pristine aluminum (111) substrate, surface Al atom (bonded to 8 Al, and to Co of the adsorbate; 0.2 Å above the adsorbate-free surface's top heavy atom; one of 2 alike) beside the adsorbed product of the step CCTBA → CO* + C11H10Co2O5* (CCTBA dissociates at its Co-C bond), coverage 0.91 × 10¹⁴ cm⁻² by r2SCAN+rVV10 (remark: the product may have lower forms) => minimum Al–Al bond length 2.79 Å, length of the longest aluminum–aluminum bond 3.01 Å, substrate–adsorbate bond distance d(Al–Co) 2.72 Å
amorphous In-Zn oxide (In:Zn = 1:2), O atom (neighbours Zn at 1.88 Å (which has 3 O), Zn at 1.99 Å (4 O), Zn at 2.14 Å (4 O), In at 2.20 Å (6 O); 3.05 Å from the defect) at an O vacancy (charge +2; the missing O was bonded to 4 Zn; nearest metals Zn at 2.0 Å, Zn at 2.1 Å, Zn at 2.3 Å, Zn at 2.5 Å and Zn at 3.5 Å) by r2SCAN (remark: such values missed their lab check; a learned potential made the glass; includes a lasting rearrangement of the glass) => C_Q(¹⁷O) -1.82 MHz, quadrupolar asymmetry 0.70
a free-standing (111) film of 6 cation layers cut from monoclinic (P21/c) ZrO2, bare, doped with 1 Al for Zr and 1 interstitial H per 49 Å² cell, dopants in the middle layers by r2SCAN+rVV10 (remark: not checked against measurements) => Al dopant formation energy with α-Al2O3 and H<sub>2</sub>O as sources and monoclinic ZrO<sub>2</sub> as sink 0.995 eV per Al, magnitude of the doping-induced change in the vacuum-level step 0.17 eV
Sr-doped polar orthorhombic (Pca2_1) Hf<sub>0.5</sub>Zr<sub>0.5</sub>O<sub>2</sub> with Sr on 3.12% of cation sites, compensating vacancies on 1.56% and uncompensated vacancies on 1.56% of the O sites, σ = 0, Zr<sub>16</sub>Hf<sub>15</sub>SrO<sub>62</sub> SQS (one configuration), monodomain, direction 1 = longest axis, direction 3 = +P defined from the fluorite structure by HSE06 (remark: not checked against measurements) => e33 piezoelectric coefficient -0.78 C/m2, e31 piezoelectric coefficient -0.88 C/m2, e32 piezoelectric coefficient -1.06 C/m2, e15 piezoelectric coefficient 0.13 C/m2, e24 piezoelectric coefficient 0.71 C/m2
θ-Al<sub>2</sub>O<sub>3</sub> in No. 12, diffusion of the S<sub>O</sub>-V<sub>O</sub> complex, path: the lowest for long-range travel along one line, charge 0 by DD-r2SCAN (remark: not checked against measurements) => diffusion barrier 4.38 eV, volume of migration, defined as +∂E<sub>m</sub>/∂p 5.5 Å³, strain derivative of the migration barrier for biaxial strain in the (001) plane (tensile positive) -191 meV/%, dE_m/dε (uniaxial stress ∥ [100], tensile ε > 0) -36 meV/%
amorphous In-Ga-Zn-O (In:Ga:Zn = 1:1:4), O atom (neighbours Ga at 1.88 Å (which has 4 O), Zn at 2.00 Å (4 O), In at 2.21 Å (6 O), Zn at 2.35 Å (4 O)), defect-free, melt-quenched sample 6, broadened by 1 eV, energy scale aligned to the experimental peak of ZnO by r2SCAN with a full core hole (remark: not checked against measurements; a learned potential made the glass) => O K-edge σ<sub>abs</sub> at peak 1 of 3 1.36 Mb, O K-edge XANES peak height (absolute cross section, 2nd of 3 peaks) 0.64 Mb, maximum cross-section of the 3rd of 3 peaks in the O K-edge absorption spectrum 0.43 Mb
regular near-interface Zr-O bond for (100)-oriented orthorhombic Hf<sub>0.5</sub>Zr<sub>0.5</sub>O<sub>2</sub> on amorphous SiO<sub>2</sub>, 0.6 Å into the orthorhombic Hf0.5Zr0.5O2 from interface 1, total charge 0, reaction: Zr-O + H2O → Zr-OH + H-O by r2SCAN+rVV10 + transition-state theory with a kT/h prefactor (remark: one path at one site in one model; a route with other bond changes is lower; not checked against measurements) => order of magnitude, log10(k/s⁻¹), of the forward rate with zero-point vibrational energy correction at 125 °C 10.8, order of magnitude, log10(k/s⁻¹), of the forward rate with zero-point vibrational energy correction at 400 °C 11.9, log10(k<sub>rev</sub>/s⁻¹) with zero-point energy correction at 125 °C 5.9, log10(k<sub>rev</sub>/s⁻¹) with zero-point energy correction at 400 °C 9.0
pristine tantalum (110) substrate, surface Ta atom (bonded to 9 Ta, and to N of the adsorbate; 0.1 Å above the adsorbate-free surface's top heavy atom; one of 2 alike) beside adsorbed atomic N, coverage 0.81 × 10¹⁴ cm⁻² by r2SCAN on r2SCAN+rVV10 geometries => Ta Bader charge (ground state) 0.34 e, Bader charge on Ta in the core-hole state, including the charge of the hole -0.32 e
SiMe3Cl adsorbed on GaAs(110), with one OH on each top Ga and one H on each top As, coverage 0.74 per nm², reacted: split into SiC3H9 (on O) and Cl (on Ga), 1 Si-Cl bond opened by rev-vdW-DF2//r2SCAN+rVV10 (remark: not checked against measurements; the surface is metastable, as it has a lower form; other products may be lower) => reactive chemisorption energy, gas-phase reference (negative = exothermic) -1.46 eV
a-HfO<sub>2</sub>/a-SiO<sub>2</sub> stack, O atom (bonded to 3 Hf at 2.06 to 2.12 Å; 3.6 Å from the defect's centre; 2.0 Å into the amorphous HfO2 from the interface) at an O vacancy with added H (charge +1; at the interface) in a stack by PBEsol ΔSCF on HSE06 geometries (remark: atoms' shifts narrowly missed their lab check; one small model of the interface) => O 1s core-level shift (CLS) referenced to the same atom in the defect-free cell 0.18 eV, initial-state O 1s binding energy shift relative to the same atom in the defect-free structure 0.19 eV, final-state relaxation contribution to the O 1s BE shift vs. the same atom with no defect -0.01 eV
onefold-coordinated O dangling bond (one Si neighbour) near the interface of SiO<sub>2</sub> on Si(111), model 2, 0.7 Å into the amorphous SiO2 from interface 2, total charge 0, reaction: O-H → bare O + H in a nearby bond by HISS (remark: one path at one site in one model; not checked against measurements) => forward reaction barrier 3.16 eV, reverse barrier 0.86 eV, reaction energy (negative = exothermic) 2.29 eV
Nb<sub>2</sub>N in No. 162, Sb<sub>Nb</sub> by r2SCAN => net Bader charge of antimony -0.24 e, Sb magnetic moment 0 μB, relaxation volume ΔV<sub>rel</sub> 5.4 Å³, d<sub>min</sub>(Sb-N) 2.34 Å, d<sub>min</sub>(Sb-Nb) 2.87 Å
pristine GaN(10-10), surface Ga atom (bonded to 3 N, and to F of the adsorbate; 0.1 Å below the adsorbate-free surface's top heavy atom; Ga-N 1.89 to 1.94 Å, Ga-adsorbate F 1.92 Å) beside intact adsorbed SiF4, coverage 1.01 × 10¹⁴ cm⁻² by HSE06 ΔSCF on r2SCAN+rVV10 geometries (remark: its lab check passed, but had no case like this; partly dissociated, with a bond stretched by over 18%; its calibration, in a metal, may not carry over) => binding energy E<sub>b</sub> of the gallium 2p3/2 level with respect to the vacuum level of the surface without adsorbates (calibrated to one measured line) 1122.72 eV
adsorbed CHCHCC on Si/Ti-terminated Ti<sub>5</sub>Si<sub>3</sub>(0001) by rev-vdW-DF2 (remark: the program warned about an electronic state) => q<sub>Bader</sub>(ads) -2.67 e, change in work function due to adsorption of one adsorbate per 1.44 nm² -0.06 eV, highest harmonic wavenumber of the adsorbate 3042 1/cm
Mn_Ru substitutional defect at the Σ9 (221)[1-10] symmetric tilt GB in RuAl (CsCl type), substitutional at the most compressed Ru site, one solute per 0.80 nm² by r2SCAN (remark: not checked against measurements) => segregation energy E<sub>seg</sub> (zero: solute substituting in bulk RuAl, negative: bound) 0.15 eV
ordered Hf<sub>0.5</sub>Zr<sub>0.5</sub>O<sub>2</sub> in No. 7, S<sub>O</sub>, O site, CN = 2 Hf + 2 Zr, ⟨d⟩ = 2.19 Å, M = 0 μB (q = +6) and 1 μB (q = +5) by r2SCAN (remark: it has rearranged away from the named sites; one charge is never the lowest (negative U); an unsure charge correction; a lower structure may be missing; this method missed its lab check) => (6+/5+) thermodynamic transition level above the valence band edge 2.12 eV, (6+/5+) thermodynamic transition level below the conduction band edge 2.35 eV
pre-reaction complex of the gas-phase protolysis Ti(CH<sub>3</sub>)Cl<sub>3</sub> + (CH<sub>3</sub>)<sub>3</sub>CNH<sub>2</sub> → Ti((CH<sub>3</sub>)<sub>3</sub>CNH)Cl<sub>3</sub> + CH<sub>4</sub>, in the singlet electronic state by ωB97X-D3(BJ) => d(Ti–C) for the bond broken by the reaction 2.06 Å, bond order (Mayer) of the Ti–C bond broken on going from reactants to products 1.15, d(H–N) for the bond broken by the reaction 1.02 Å, bond order (Mayer) of the H–N bond broken on going from reactants to products 0.96, Ti-N bond distance (bond that forms during the reaction) 2.31 Å, Ti–N Mayer BO (bond made in the reaction) 0.40
monoclinic ZrO2 in P21/c, Os on Zr's site, charge -3, spin 1/2, about C1 symmetry by r2SCAN on HSE06 geometries (remark: this charge is never the stable one) => total oxygen spin population 0.17 electrons, total osmium spin population 0.88 electrons, total zirconium spin population -0.05 electrons
near-interface Ti_Si in SiO<sub>2</sub>/4H-SiC (polar faces), 1.3 Å deep in 4H-SiC from interface 2, SiO<sub>2</sub> on the (000-1) C face, 4-fold C-coordinated site by HSE06 (remark: one site in one model; a metastable level) => vertical 0 → -1 trap level referenced to the VBM of 4H-SiC 3.43 eV, Franck-Condon relaxation energy in charge state -1 after the vertical transition from 0 0.41 eV, vertical -1 → 0 trap level referenced to the VBM of 4H-SiC 2.59 eV, Franck-Condon relaxation energy in charge state 0 after the vertical transition from -1 0.42 eV, mass-weighted displacement ΔQ between charge states 0 and -1 1.0 amu^½ Å
short-circuited TiN(111)/Hf<sub>0.5</sub>Zr<sub>0.5</sub>O<sub>2</sub>(001)/TiN(111) capacitor with a polar Pca2_1 film and Ti-terminated electrodes, 8 cation planes thick, ordered alloy, rock-salt TiN strained to fit the film, abrupt single-domain model, polarization counted from cubic fluorite, with Ta in place of the metal of the electrode's first plane at its top interface, at the top electrode by r2SCAN+rVV10 (remark: this method missed its lab check; includes any change in the interface's bonding) => change in electron barrier height on polarisation reversal (pointing away from the electrode minus towards it) -0.35 eV, λ<sub>eff</sub> -0.029 Å
adsorbed Co(CO)<sub>4</sub> splitting into adsorbed Co(CO)<sub>3</sub> and adsorbed CO on the Si-terminated (111) facet of CoSi<sub>2</sub>, precovered with 3.6 CO nm⁻², surface cell area 1.12 nm² by RPBE//rev-vdW-DF2 (remark: the barrier may be far too high, as the top wasn't joined to the reactant; no saddle, as the path falls straight to the products) => activation energy along the proposed path, from the adsorbed reactant 0.66 eV, maximum energy along the proposed reaction path, relative to the gas-phase reactant 0.44 eV
InAlP2 (P-4m2) with Ge on 12.5% of the Al sites (1.4×10²¹ cm⁻³), ordered alloy, periodic array of neutral dopants, at the undoped r2SCAN lattice, no spin-orbit coupling by LAK on r2SCAN geometries (remark: not checked against measurements) => computed mean height above the valence band edge of the minority-spin impurity band in the forbidden gap 2.24 eV, computed minority-spin in-gap impurity band minimum (energy above the VBM) 1.92 eV, computed top of the minority-spin in-gap impurity band relative to the VBM 2.36 eV, minority-spin (↓) in-gap IB filling 1 %, Ge character of the minority-spin in-gap impurity band 28 %, fraction of the minority-spin in-gap impurity band localized on the nearest neighbors of Ge 41 %
a-Hf<sub>2</sub>Si<sub>2</sub>O<sub>5</sub>N<sub>2</sub>, reaction Si-N + H2 → Si-H + H-N of one molecule with one Si-N bond, at one 1.74 Å bond picked as typical, with the attacked Si bonded to 1 O and 3 N, and the leaving N to 2 Si and 1 Hf at angles of 91° and 138° to the bond by r2SCAN+rVV10 (remark: a learned potential made the glass) => ZPE(pre-reaction complex) − ZPE(free molecule) − ZPE(empty glass) 0.11 eV
hexagonal GeO<sub>2</sub>, F<sub>O</sub>, M<sub>tot</sub> = 0 μ_B at q = +1, M<sub>tot</sub> = 1 μ_B at q = 0 by r2SCAN (remark: one charge is never the lowest (negative U); one vibration describes it poorly; such barriers missed their lab check, and real ones can be far lower) => hole capture barrier E<sub>b</sub> (classical, CCD, initial charge state q = 0) 0.44 eV
adsorbed Al(CH<sub>2</sub>CHCH<sub>2</sub>)(C<sub>2</sub>H<sub>5</sub>)<sub>2</sub> on Al-terminated NiAl(100) by RPBE//rev-vdW-DF2 (remark: the same calculation in rev-vdW-DF2 missed its lab check on binding energies; some starts fell apart, so it may be short-lived) => Gibbs free energy change on adsorption (harmonic) at 200 °C and 10 Pa 0.27 eV, Gibbs free energy change on adsorption (harmonic) at 300 °C and 10 Pa 0.59 eV, Gibbs free energy change on adsorption (harmonic) at 400 °C and 10 Pa 0.90 eV
beta-Ga<sub>2</sub>O<sub>3</sub> in No. 12, (In<sub>Ga</sub>–V<sub>Ga</sub>) defect complex, charge -2, spin 1/2, on the Ga site with 4 O at a mean 1.84 Å and the Ga site with 6 O at a mean 2.00 Å, about Cs symmetry, nucleus: O with 4 Ga at 1.87 to 2.10 Å, 2.72 Å from the atom with the most spin, mean of 2 alike by r2SCAN on HSE06 geometries (remark: in a test radical the isotropic part was over 25% off the all-electron value) => ¹⁷O isotropic hyperfine coupling constant -5.28 MHz, axial component of the ¹⁷O hyperfine tensor, (A∥ − A<sub>iso</sub>)/2 -6.28 MHz
defect complex of an oxygen vacancy and an added nitrogen atom near the a-HfO<sub>2</sub>/a-InGa<sub>3</sub>Zn<sub>2</sub>O<sub>8</sub> heterointerface, 1.4 Å deep in a-InGa<sub>3</sub>Zn<sub>2</sub>O<sub>8</sub>, measured from interface 1 by HSE06 (remark: one site in one model; includes a wider rearrangement of the stack; a lower state of another sort isn't counted; a lower structure may be missing; the passivant doesn't stay bonded at the defect; its depth differs with its charge; not checked against measurements) => N binding energy with E<sub>F</sub> at the valence band edge of a-InGa<sub>3</sub>Zn<sub>2</sub>O<sub>8</sub> (free-atom reference, positive = bound) 9.98 eV, dissociation energy for release of a free N atom, E<sub>F</sub> at midgap of a-InGa<sub>3</sub>Zn<sub>2</sub>O<sub>8</sub> 5.69 eV
gas-phase dissociative ionization e⁻ + PtMe3(NH2) → PtMe2(NH2)⁺ + CH3 + 2 e⁻ by r2SCAN-D4//ωB97X-D3(BJ) (remark: not checked against measurements) => thermochemical threshold at 0 K 9.06 eV
short-circuited stack of SrO-terminated SrRuO<sub>3</sub>(001) bottom electrode, tetragonal P4mm BaTiO<sub>3</sub> (001) film and Al(001) top electrode, 17-cation-plane film with TiO<sub>2</sub> terminations, cubic-perovskite SrRuO<sub>3</sub> and fcc Al matched to the film in-plane lattice, sharp interfaces, single domain, P pointing toward the bottom interface, planes counted from the top by r2SCAN+rVV10 (remark: not checked against measurements; an electrode reconstructed) => average atoms-in-molecules (AIM) charge per cation in cation layer 7 2.28 e, average atoms-in-molecules (AIM) charge per cation in cation layer 8 1.56 e, average atoms-in-molecules (AIM) charge per cation in cation layer 9 2.28 e, average atoms-in-molecules (AIM) charge per cation in cation layer 10 1.56 e, average atoms-in-molecules (AIM) charge per cation in cation layer 11 2.28 e, average atoms-in-molecules (AIM) charge per cation in cation layer 12 1.56 e
vacancy-compensated Ag-doped Pca2₁ HfO<sub>2</sub>, Ag on 6.25% of cation sites and vacancies on 4.69% of O sites, zero stress, single Hf<sub>30</sub>Ag<sub>2</sub>O<sub>61</sub> SQS, homogeneous polarization switching via the tetragonal phase by LDA (remark: the same calculation in r2SCAN+rVV10 missed its lab check; the tetragonal structure is no minimum here, so the path may pass by others; real films switch at far lower fields) => intrinsic coercive field for forward switching, from the steepest slope of the energy path 9.4 MV/cm, intrinsic coercive field from the maximum slope of the switching path, backward 5.7 MV/cm
α-cristobalite SiO<sub>2</sub>(101) with 4.9 Q³ silanols/nm², V atom (in Cl2H2O2V; bonded to 2 O and 2 Cl, and to O of the surface) of the adsorbed product of the step O-VOCl2* + H2O → O-VCl2(OH)2* (earlier: VOCl3 binds at O-H and loses Cl as HCl), coverage 0.61 × 10¹⁴ cm⁻² by PBEsol ΔSCF on r2SCAN+rVV10 geometries (remark: not checked against measurements; the product may have lower forms; less sure, as electrons probably drifted into a level that the hole pulls down; less sure for a transition metal in a compound) => V 2p3/2 BE relative to that of V coordinated to O and 3 Cl in VOCl<sub>3</sub> vapor -0.55 eV
solid Fe(C13H21)(P5) (C13H21 has SMILES CC(C)(C)c1cc[c-](C(C)(C)C)c1), molecular crystal, space group Pca21, 4 formula units per primitive cell, an ordered model of a disordered crystal by PBE0-D4//rev-vdW-DF2 (remark: the same calculation in rev-vdW-DF2 missed its lab check on differences between like compounds) => static-lattice sublimation energy 113.1 kJ mol⁻¹, subl. enthalpy (298 K, ΔE<sub>static</sub> − 2RT approximation) 108.2 kJ mol⁻¹, dispersion component (D4) of the static energy of sublimation 129.8 kJ mol⁻¹